Calculated properties

gaseous 2-butyne, C atom (bonded to 2 C; one of 2 alike), one molecule in free space | all-electron r2SCAN ΔSCF on r2SCAN+rVV10 geometries | C 1s CLS relative to C coordinated to 4 H in an isolated CH4 molecule -0.75 eV
hydroxylated hexagonal La2O3(0001) (10.0 OH/nm²), surface O atom (bonded to 3 La, and to Hf of the adsorbate; 0.3 Å below the adsorbate-free surface's top heavy atom) beside the adsorbed product of the step O-H* + O-Hf(C5H5)(NMe2)2* → (O)2Hf(C5H5)(NMe2)* + HNMe2 (earlier: HfCp(NMe2)3 binds at O-H and loses NMe2 as HNMe2), surface coverage 0.83 nm⁻² | r2SCAN on r2SCAN+rVV10 geometries (remark: one of several forms of this termination; the surface is metastable, as it has a lower form; the product may have lower forms; a little less sure, as it converged slowly) | final-state Bader charge of O, including the core-hole charge -0.79 e
monoclinic HfO2 (P21/c), Pd on Hf's site, charge -3, spin 1/2, about C1 symmetry, nucleus: Pd with 4 O at 2.09 to 2.26 Å, part of the defect and with the most spin | HSE06 | site spin magnetisation (Voronoi-cell integration) 0.770 electrons | s-orbital spin population in the atom's PAW sphere -0.002 electrons | d-projected spin magnetization within the atom's PAW sphere 0.773 electrons
amorphous Ga-Zn mixed oxide with a molar Ga-to-Zn ratio of 2:1, O atom (bonded to 3 Ga at 1.83 to 1.98 Å), pristine, quenched model 5 | HSE06 on r2SCAN geometries (remark: such values missed their lab check; a learned potential made the glass) | NQCC C_Q for ¹⁷O 4.70 MHz
perovskite SrHfO3:Zn,Ta (1 Zn_Hf + 2 Ta_Hf per 8 f.u.), most stable configuration found, cell and ions fully relaxed, P-1 symmetry | r2SCAN+rVV10 (remark: not checked against measurements) | ECoN(Zn) 5.9 | largest deviation of Zn from its ideal lattice site 0.00 Å | average bond length d_av of Ta 1.985 Å | smallest nearest-neighbor distance around Ta 1.945 Å | ECoN(Ta) 6 | largest deviation of Ta from its ideal lattice site 0.00 Å
bond cleavage in Si3H8* to yield SiH3SiH2* and SiH3* on the Si-terminated HfSi(210) slab (bulk cell with b < c < a) | r2SCAN+rVV10//rev-vdW-DF2 (remark: not checked against measurements; an adsorbate has partly split) | ΔE_r (each adsorbed species calculated separately) -0.70 eV
Al3Sc (scandium trialuminide) (#221), bromine in an interstitial position (Br_i), Br on the Al site with the host atom pushed off it, p(HBr) = p(H2) = 1 bar, assuming no compound formation | r2SCAN (remark: not checked against measurements) | base-10 logarithm of the solid solubility of bromine at 100 °C in atoms per matrix atom -69.0 | base-10 logarithm of the solid solubility of bromine at 400 °C in atoms per matrix atom -40.2 | base-10 logarithm of the solid solubility of bromine at 800 °C in atoms per matrix atom -26.7
TiN (titanium nitride) (#225), open ledge along [11-2] on the (111) surface terminated by the N layer, unreconstructed single-layer step, from vicinal (243) with terrace width 8.9 Å, most stable edge termination in PBEsol at midpoint chemical potentials, its lowest-coordinated atom being 3-fold coordinated N, deficient by 1 N per period relative to the bulk and terraces | RPBE on rescaled PBEsol geometries (remark: such dipoles came out smaller than the few measured ones) | step-induced dipole moment μ per edge repeat (μ > 0 lowers the work function) 2.517 D
β-Si3N4(0001) with 6.0 F and 6.0 NH per nm², surface Si atom (bonded to F and 2 N, and to O of the adsorbate; 1.1 Å below the adsorbate-free surface's top heavy atom) beside adsorbed atomic O, surface coverage 0.67 nm⁻² | HSE06 ΔSCF on r2SCAN+rVV10 geometries (remark: its lab check passed, but had no case like this; a bond of the surface opens) | Si 2p3/2 binding energy (referenced to the vacuum level of the adsorbate-free surface, calibrated to one measured line) 107.80 eV | ΔBE(Si 2p3/2) vs. the substrate peak 0.94 eV
one Sc atom on free-standing monolayer 1H-WS2 with O in place of one S of the upper face | rev-vdW-DF2 on r2SCAN+rVV10 geometries (remark: the same calculation in r2SCAN+rVV10 missed its lab check) | E_b at the lowest-energy site, relative to the free atom (positive = bound) 3.04 eV | ΔE_TS for atom permeation, referenced to the gas-phase atom 1.44 eV | ΔE at the most stable site, relative to an adatom on the defect-free sheet -1.22 eV | energy relative to an adatom on the pristine sheet at the transition state for passing through 3.25 eV
hydroxylated β-Ga2O3(010) (5.8 terminal OH/nm², 5.8 bridging OH/nm²), O atom (in HO2; bonded to H and O) of the adsorbed product of the step OH* + H2O2 → OOH* + H2O, surface coverage 0.73 nm⁻² | PBEsol ΔSCF on r2SCAN+rVV10 geometries (remark: not checked against measurements; the product may have lower forms; less sure, as electrons probably drifted into a level that the hole pulls down) | O 1s binding energy shift relative to the O atom bonded to H and O in gas-phase H2O2 -2.24 eV
(2×1)-reconstructed Si(100) surface with each dimer capped by one NH2 and one H and all NH2 on the same side of the row, band of the rock of NH2 bonded to Si (3 modes per cell) at the reacting site before the step N-H* + SiMe3(NMe2) → N-SiMe3* + HNMe2, supercell cross-section 1.2 nm² | rev-vdW-DF2 (remark: not checked against measurements) | integrated IR absorption intensity per cell, polarised along the surface normal 0.2 km/mol
(110)-oriented rutile TiO2 with a bare surface, ligand transfer O* + SiF4 → O-SiF3* + F*, which hands F to a top Ti atom (originally bonded to 5 O), 1.15 nm^2 surface supercell | RPBE//r2SCAN+rVV10 (remark: not checked against measurements; sensitive to the slab's thickness) | ΔE‡ relative to the adsorbed state 0.57 eV | E_TS relative to the separated reactants 0.83 eV | reverse reaction barrier 1.24 eV | overall barrier (largest rise from any state to a later one) 0.83 eV
non-crystalline In–Ga–Zn oxide with [In]:[Ga]:[Zn] = 2:1:3, Ga atom (bonded to 4 O; 3.24 Å from the defect) at interstitial H (charge +1; as a hydroxyl; nearest metals Ga at 2.4 Å, Zn at 2.6 Å, Zn at 2.7 Å, In at 2.7 Å and Ga at 3.0 Å) | HSE06 on r2SCAN geometries (remark: such values missed their lab check; a learned potential made the glass) | ⁷¹Ga quadrupolar coupling constant C_Q -14.1 MHz
baddeleyite (zirconia), chlorine–gallium defect pair (ClO–GaZr), charge -1, spin 1/2, on the O site with 3 Zr at a mean 2.09 Å, about C1 symmetry, nucleus: Zr with 7 O at 2.07 to 2.27 Å, 3.18 Å from the atom with the most spin | DD-PBE0 on HSE06 geometries (remark: hardly checked against measurements for such a metal; this charge is never the stable one; much of the isotropic part may be the PAW potential's error; the isotropic part is numerically unsure by about 3 MHz; the orbital term is left out, and may be large; the isotropic part lacks core polarization) | ⁹¹Zr isotropic hyperfine coupling constant 33.8 MHz
wurtzite beryllium oxide, chromium in an interstitial position (Cr_i) | r2SCAN with HSE06 band edges (remark: a lower state may be missing; a further charge may be stable) | lower end of the stable charge-state range -4 e